Formula; System; Method; Remark; Quadrupole coupling eQVzz/h of ⁴⁷Ti [MHz]
rutile titanium dioxide; Os_Ti center, charge +1, spin 3/2, about D2h symmetry, nucleus: Ti with 6 O at 1.91 to 2.01 Å, 3.6 Å from the atom with the most spin, mean of 4 alike; PBEsol on HSE06 geometries; not checked against measurements; -15.4